formula, space group, case, functional, remark, Arrhenius activation energy of the c-axis mass-transport diffusion coefficient of Al (not the tracer coefficient) at 300 °C [eV], log10 of the mass-transport (non-tracer) diffusion coefficient of Al along the c axis in cm²/s at 100 °C, log10 of the mass-transport (non-tracer) diffusion coefficient of Al along the c axis in cm²/s at 300 °C, log10 of the mass-transport (non-tracer) diffusion coefficient of Al along the c axis in cm²/s at 400 °C
Al8Mo3, C2/m, "Al-rich by 0.2 at.%, β = 101°", RPBE + transition-state theory with r²SCAN vibrations, the same calculation in r2SCAN missed its lab check on diffusion in compounds; a lower path may exist, 3.45, -47.6, -31.3, -26.8